Calculated properties

Within LDA, antipolar o-Hf0.5Zr0.5O2 (Pbca) with Sn substituted at 6.25% of the cation sites (clamped to the polar phase's (001) plane at -2% biaxial strain, in its own lowest orientation, one quasi-random Hf15Zr15Sn2O64 cell) (remark: not checked against measurements) is found to have a min(apc, bpc, cpc) of 4.896 Å, a length of the middle pseudocubic axis of 5.097 Å and a largest pseudocubic lattice parameter of 5.196 Å.

an isolated Ta adatom at a close-packed step edge of Ir(100) was studied in r2SCAN+rVV10, where its adatom energy at the step bottom relative to the terrace equals -0.382 eV.

The point defect Li_Mo in 2H-MoSe2 (P63/mmc) was studied in DD-RSH-CAM, where its (0/-) level relative to the valence band maximum equals 0.26 eV, its (0/-) level's depth below the conduction band minimum equals 1.12 eV, its (-/2-) level relative to the valence band maximum equals 0.83 eV and its (-/2-) level's depth below the conduction band minimum equals 0.55 eV.

The (Sc_Zr–Sc_Zr) defect complex in baddeleyite (ZrO2) (charge -1, spin 1/2, about C1 symmetry, nucleus: Sc with 7 O at 2.06 to 2.35 Å, part of the defect, 2.19 Å from the atom with the most spin) was studied in PBEsol on HSE06 geometries (remark: this charge is never the stable one), where its net unpaired spin inside the atomic Voronoi polyhedron equals -0.009 electrons.

Within HSE, the point defect In_P in zinc-blende InP (charge +2, spin 1, about C3v symmetry, nucleus: P with 4 In at 2.55 to 2.56 Å, 8.15 Å from the atom with the most spin, mean of 3 alike) (remark: the ground state is unsure; the isotropic part lacks core polarization) is found to have an A_iso(³¹P) of 6.98 MHz and an axial hyperfine parameter b of phosphorus-31 (with A∥ = a + 2b) of 2.15 MHz.

Within r²SCAN, an O atom (bonded to 3 In and 1 Zn; 3.04 Å from the defect) at an O vacancy holding one H (charge -1; as H on metal; the missing O was bonded to 2 In and 2 Zn; nearest metals Zn at 1.9 Å, In at 2.1 Å, Zn at 2.4 Å, In at 2.5 Å and Zn at 2.9 Å) in amorphous In-Zn mixed oxide with a molar In-to-Zn ratio of 1:2 (remark: not checked against measurements; a learned potential made the glass; it may ionize in a larger cell; metals trap two of the electrons, and in HSE06 such forms are almost never as stable as charge +1; includes a lasting rearrangement of the glass; without the cell's charged background, about 0.2 eV higher per unit of positive charge; with the core hole its sign may differ) is found to have an initial-state ΔBE(O 1s) vs. the O mean in the defect-free film of -0.43 eV and an O 1s binding energy shift in the initial-state approximation, relative to the same atom without the defect of 0.10 eV.

Within HSE06 on r2SCAN geometries, an O atom (bonded to 4 In at 2.12 to 2.24 Å) in amorphous In-Zn mixed oxide with a molar In-to-Zn ratio of 5:1 (defect-free, quenched sample 5) (remark: such values missed their lab check; a learned potential made the glass) is found to have a C_Q (e²qQ/h) of ¹⁷O of 2.52 MHz.

The recoil ejection of N from the surface of (111) surface of copper, initially bare, with 4.6 nitrogen atoms added per square nanometer (kick along the outward normal to the N atom, which has 4 N-Cu bonds to the surface and lies 0.03 Å below the highest atom, 0.66 nm² cell at 0 K) was studied in r2SCAN+rVV10 on r2SCAN geometries (remark: the same calculation in r2SCAN missed its lab check on differences between elements' cohesive energies), where its unrelaxed removal energy of neutral N (all atoms fixed) equals 4.95 eV.

An O atom (of a hydroxyl; neighbours Ga at 1.86 Å (which has 5 O), In at 2.26 Å (6 O); H at 0.982 Å; 0.98 Å from the defect) at interstitial H (charge +1; as a hydroxyl; nearest metals Ga at 2.3 Å, Ga at 2.5 Å, Ga at 2.7 Å, In at 2.9 Å and In at 3.1 Å) in amorphous In-Ga mixed oxide with a molar In-to-Ga ratio of 1:5 was studied in LAK with a full core hole on r2SCAN geometries (remark: such values missed their lab check; a learned potential made the glass), where its oxygen K-edge absorption threshold shift ΔE relative to the same atom in the absence of the defect equals 1.22 eV and its shift in the center of gravity of the O K-edge absorption relative to the same atom without the defect equals 1.02 eV.

Within r2SCAN + Landauer transport, the Mn_Si substitutional defect at the (111) twin boundary of MnP-type NiSi (0.88 solute atoms per nm²) (remark: this method missed its lab check on pure metals' clean boundaries; the solute hardly binds there; the solute's site lies off the boundary plane; what a magnetic solute adds depends strongly on the functional; may not be converged) is found to have a specific resistance for spin-up electrons of 3.18 fΩ m² and a spin-down channel area-specific resistance of 3.17 fΩ m².

The band of the Si-N stretch of NH bonded to Hf and Si (mixed with the Si-N stretch of NH2 bonded to Si; one mode per cell) at the reacting site after the step N-H* + HfCl4 → N-HfCl3* + HCl on β-Si3N4(10-10) functionalized with NH2 at 4.5/nm² and NH at 4.5/nm² (1.3 nm² cell) was studied in GGA-PBEsol (remark: the product may have lower forms), where its mean bond distance of the stretching bonds equals 1.716 Å.

Within r²SCAN, polar orthorhombic (Pca21) ZrO2 with Mg on 6.25% of the cation sites and W on 6.25% of the cation sites (stress-free, one quasi-random Zr28Mg2W2O64 cell, uniform polarization reversal with the polar and spacer layers swapping roles) (remark: not checked against measurements; another path to the same state is lower) is found to have a polarization switching barrier of 44.2 meV per formula unit.

C on O's site next to Ga on Al's site in alpha-Al2O3 (R-3c) (charge -1, spin 1/2, about C1 symmetry, nucleus: Ga with 1 C at 1.86 Å and 5 O at 1.92 to 2.20 Å, part of the defect, 1.86 Å from the atom with the most spin) was studied in PBEsol on HSE06 geometries (remark: the isotropic part lacks core polarization), where its isotropic hyperfine parameter a(⁶⁹Ga) equals -105 MHz and its Ga-69 dipolar hyperfine constant A_dip (A∥ = A_iso + 2A_dip) equals 8.87 MHz.

an interfacial N dangling bond backed by three Ga, with F added, in SiO2 on the polar faces of Al0.25Ga0.75N (1.1 Å into the Al0.25Ga0.75N from interface 2, the N face, (000-1), of Al0.25Ga0.75N against SiO2) was studied in HSE (remark: one site in one model; the defect moves or rebonds away from this site; the site was built around H, so may be tight; a lower structure may be missing; a nearby site is lower; a lower state of another sort isn't counted; not checked against measurements), where its binding energy of F in the p-type limit (EF at the Al0.25Ga0.75N VBM, free-atom reference, positive if bound) equals -0.22 eV.

an Al(CH3)3 adsorbate on Al-terminated RuAl(100) bearing 14.9 F atoms nm⁻² (1.07 nm² cell) was studied in r2SCAN+rVV10//rev-vdW-DF2 (remark: the same calculation in rev-vdW-DF2 missed its lab check on clean surfaces; the surface itself rearranges), where its adsorbate binding energy (negative = attractive) equals -0.85 eV.

Within r²SCAN, an In atom (bonded to 5 O; 2.82 Å from the defect) at an O vacancy with one H 3.3 Å away (charge -1; as H on metal; the missing O was bonded to 3 In; the metals nearest to the vacant site are In at 1.4 Å, In at 1.9 Å, In at 2.3 Å, In at 3.1 Å and In at 3.8 Å) in amorphous-phase In2O3 (remark: such values missed their lab check, which had only other elements; a learned potential made the glass; metals trap two of the electrons, and in HSE06 such forms are almost never as stable as charge +1) is found to have a ¹¹⁵In quadrupolar coupling constant C_Q of 257 MHz and a quadrupolar asymmetry parameter ηQ of 0.05.

Within LAK on r2SCAN geometries, a Ga atom (neighbours O at 1.91, 1.93, 2.05, 2.07 and 2.13 Å; H at 1.62 Å; nearest metal In at 2.97 Å; 1.62 Å from the defect) at an O vacancy with one H 3.5 Å away (charge -1; as H on metal; the missing O was bonded to 3 In and 1 Ga; the metals nearest to the vacant site are In at 1.6 Å, In at 1.8 Å, In at 2.2 Å, Zn at 3.5 Å and Ga at 3.6 Å) in amorphous-phase InGaZnO4 (remark: such values missed their lab check; a learned potential made the glass; metals trap two of the electrons, and in HSE06 such forms are almost never as stable as charge +1; the sign means little, as η is near 1) is found to have a ⁷¹Ga quadrupole coupling constant (C_Q) of 19.5 MHz and a quadrupolar asymmetry parameter ηQ of 0.98.

Within PBEsol ΔSCF on r2SCAN geometries, the (Li_Zn–H_i) defect complex in zinc-blende ZnSe (charge 0, atom: Li with 3 Se at 2.39 to 2.40 Å, part of the defect) (remark: such values missed their lab check, which had only other elements) is found to have a Li 1s core-level shift with respect to Li_Zn in the -1 charge state of 0.93 eV.

The reaction O-Ti(C5Me5)(OMe)2* + O3 → O-Ti(OMe)2(C5Me5O3)* (oxidant's insertion; following O-H* + Ti(C5Me5)(OMe)3 → O-Ti(C5Me5)(OMe)2* + MeOH; the grafted Ti is bonded to one O of the surface) on SiO2(101) surface (α-cristobalite) bearing 4.9 OH/nm² as single silanols (1.63 nm² cell) was studied in transition-state theory on RPBE//r2SCAN+rVV10 (remark: not checked against measurements; one determinant describes ozone poorly; this method's largest rise lies between other states), where its log10 of the number of barrier crossings per second per free site from the gas at 1 Torr, 100 °C equals -7.3, its log10 of the number of barrier crossings per second per free site from the gas at 1 Torr, 200 °C equals -5.4, its log10 of the number of barrier crossings per second per free site from the gas at 1 Torr, 300 °C equals -4.2 and its log10 of the number of barrier crossings per second per free site from the gas at 1 Torr, 400 °C equals -3.3.

Within LDA on r2SCAN+rVV10 geometries, a shorted capacitor of polar (Pca21) Hf0.5Zr0.5O2 (111) between Ir(111) electrodes (6 cation planes thick, ordered alloy, fcc Ir strained to fit the film, abrupt single-domain model, polarization counted from cubic fluorite, with 1/2 O added and 1/2 H added for each outermost cation at its top interface, at the top electrode) (remark: the same calculation in r2SCAN+rVV10 missed its lab check; includes any change in the interface's bonding) is found to have an n-type Schottky barrier for P away from the electrode relative to P toward it of -0.31 eV.

Within a mean-field microkinetic model on RPBE//rev-vdW-DF2 (worse than guessing on published processes), thermal atomic layer deposition of Ru on Ru(10-15) from Ru(dmbd)(CO)3 and H2, with the metal precursor dosed first (doses: 10 Pa for 2 s then 100 Pa for 10 s, with 5 s purges, dmbd: 2,3-dimethylbutadiene) (remark: this model missed its lab check; every site acts as a step edge in the model; the precursor already loosens a ligand as it lands; the model has no sink for the precursor's carbon, so any that stays limits growth; no growth of Ru, with solid C favoured; that may be false, as this functional puts deposition too far uphill) is found to have a net number of Ru atoms deposited per unit area per cycle at 400 °C of 0.094 atoms/nm².

Within DD-RSH-CAM, the point defect Cu_Al in tetragonal GaAlSb2 (P-4m2) (an ordered alloy) is found to have a closest copper–antimony distance, charge state -1 of 2.54 Å, a magnitude of the Cu displacement from its lattice site for defect charge -1 of 0.01 Å, a closest copper–antimony distance, charge state -2 of 2.54 Å and a magnitude of the Cu displacement from its lattice site for defect charge -2 of 0.01 Å.

Within transition-state theory with Eckart tunneling on r2SCAN-D4//ωB97X-D3(BJ), the gas-phase abstraction Sc(Me-amd)Cp2 + H → Sc(CH3NC(CH3)NCH2)Cp2 + H2 (Me-amd: N,N'-dimethylacetamidinate) (remark: not checked against measurements) is found to have a log10 of the high-pressure-limit rate constant (cm³ molecule⁻¹ s⁻¹) at 100 °C of -9.0, a log10 of the high-pressure-limit rate constant (cm³ molecule⁻¹ s⁻¹) at 200 °C of -9.3, a log10 of the high-pressure-limit rate constant (cm³ molecule⁻¹ s⁻¹) at 300 °C of -9.5 and a log10 of the high-pressure-limit rate constant (cm³ molecule⁻¹ s⁻¹) at 400 °C of -9.7.

Al on Ga's site next to a vacancy of O in beta-Ga2O3 (C2/m) (on the O site with 3 Ga neighbours at a mean 1.91 Å and the Ga site with 6 O neighbours at a mean 2.00 Å, net spin 0 μB at charge +2 and 1 μB at charge +1, in a metastable form at charge +2) was studied in DD-r2SCAN (remark: one charge is never the lowest (negative U); the pair isn't bound at some charges; one vibration describes it poorly; such values missed their lab check), where its Huang–Rhys factor on the q = +2 potential energy surface, starting from the q = +1 structure equals 100, its effective phonon energy ħΩ in charge state +2, along the +2/+1 configuration coordinate equals 16 meV and its effective phonon energy ħΩ in charge state +1, along the +2/+1 configuration coordinate equals 24 meV.

The (La_Zr–Y_Zr) defect complex in zircon (ZrSiO4) (charge 0, spin 1, about C1 symmetry, nucleus: Zr with 8 O at 2.05 to 2.30 Å, 2.12 Å from the atom with the most spin) was studied in PBEsol on HSE06 geometries (remark: the defect's images may have set the spin's place; the isotropic part lacks core polarization), where its axial hyperfine parameter b of ⁹¹Zr (defined by A∥ = a + 2b) equals 0.19 MHz.

Within harmonic transition-state theory on optB88-vdW//rev-vdW-DF2, the reaction Al(CH3)Cl* → Al(CH3)* + Cl* on Al-terminated NiAl(100) (remark: the same calculation in rev-vdW-DF2 missed its lab check on barriers) is found to have a 200 °C forward rate constant, log10(k/s⁻¹) of 12.1, a 300 °C forward rate constant, log10(k/s⁻¹) of 12.3, a 400 °C forward rate constant, log10(k/s⁻¹) of 12.4 and a log10(k_rev/s⁻¹) at 300 °C, per site at unit coverages of 7.2.

an antiparallel bilayer of CdCl2 on HfSe2 in AbC AcB stacking (sites lettered from the bottom, anions in capitals, strained to a common lattice) was studied in r2SCAN+rVV10 (remark: not checked against measurements), where its VB edge position at Γ relative to E_vac on the upper side equals -5.909 eV, its share of the VBM partial charge density in layer 1 from the bottom equals 100 %, its share of the VBM partial charge density in layer 2 from the bottom equals 0.00 %, its EC(M) − E_vac,top equals -4.900 eV, its projected weight of the lowest-energy conduction band state on layer 1 from the bottom equals 100 % and its projected weight of the lowest-energy conduction band state on layer 2 from the bottom equals 0.00 %.

Within PBEsol on r2SCAN geometries, B-for-Mo substitution in amorphous Mo2C (mean over sites) (remark: not checked against measurements; a learned potential made the glass; sites were chosen for an easy hop of the host's atom) is found to have a migration barrier into a neighboring Mo vacancy of 1.07 eV.

interstitial hydrogen in amorphous indium gallium zinc oxide (In:Ga:Zn = 5:1:3) (168-atom sample no. 6, Fermi level at the conduction band minimum, against ½H2) was studied in HSE06 (relaxed in HSE06) (remark: a learned potential made the glass; the activation energy is too high, to judge by measurements), where its E_f + Em (lowest formation energy, long-range migration barrier), q = +1 equals 0.03 eV.

outward diffusion of Si at the Al-terminated γ-TiAl(110) surface (indices of the four-atom cell, 1.5 Si atoms/nm², from its most stable site 2.15 to 5 Å deep to that up to 2.15 Å deep) was studied in r2SCAN+rVV10 on rescaled rev-vdW-DF2 geometries (remark: not checked against measurements; the slab may have a lower magnetic state; a whole plane shifted sideways, so it may depend on the slab's size; metastable, as a structure with a displaced host atom lies over 1 eV lower; the saddle leads to a state with a displaced host atom; not the effective barrier, as the route passes a lower minimum that would trap the atom), where its transition-state energy relative to the initial state, excluding zero-point energy equals 0.12 eV.

Within LAK on r2SCAN geometries, a Zn atom (bonded to 4 O; 3.48 Å from the defect) at interstitial H (charge +1; as a hydroxyl; nearest metals Zn at 2.5 Å, Zn at 2.5 Å, Ga at 2.7 Å, Zn at 2.9 Å and Zn at 3.3 Å) in amorphous Ga-Zn oxide (Ga:Zn = 1:5) (remark: such values missed their lab check; a learned potential made the glass; the sign means little, as η is near 1) is found to have a ⁶⁷Zn quadrupolar coupling constant C_Q of -21.6 MHz.

Si3Ge (P-4m2) doped with 3.8×10²⁰ cm⁻³ phosphorus (1.04% of the Si sites) (ordered alloy, periodic array of neutral dopants, site beside 4 Si, at the undoped r2SCAN lattice, site symmetry -42m, no spin-orbit coupling) was studied in LAK on r2SCAN geometries (remark: not checked against measurements; another form is close in energy, and other methods may prefer it), where its Ec(0.33 of Γ→Z) − E_CBM in the undoped host equals 0.156 eV and its change upon doping in the energy offset from the CBM of the conduction valley at fractional position 0.33 on the path from Γ to Z equals -0.023 eV.